First-principles data

PBE0-D3(BJ)//ωB97X-D3(BJ) run on gas-phase dissociative ionization e⁻ + SnH2Et2 → SnH2Et + C2H5⁺ + 2 e⁻ (remark: not checked against measurements) finished: reaction threshold energy from thermochemistry at 0 K = 10.78 eV
r²SCAN-D4//ωB97X-D3(BJ) run on the gas-phase dissociative electron attachment e⁻ + Nb(O)Me3 → Nb(O)Me2⁻ + CH3 (remark: not checked against measurements; a ground state's spin is unsure) finished: reaction threshold energy from thermochemistry at 0 K = 2.05 eV
PBE0-D3(BJ)//ωB97X-D3(BJ) run on gas-phase EI fragmentation MgH(NH2) + e⁻ → [Mg(NH2)]⁺ + H + 2e⁻ (remark: not checked against measurements) finished: reaction threshold energy from thermochemistry at 0 K = 10.01 eV
PBE0-D3(BJ)//ωB97X-D3(BJ) run on gas-phase dissociative electron attachment e⁻ + dmp → (CH3)2NCH2CHCH2 + H⁻, parent molecule: 3-dimethylaminopropyl radical (remark: not checked against measurements) finished: reaction threshold energy from thermochemistry at 0 K = 0.92 eV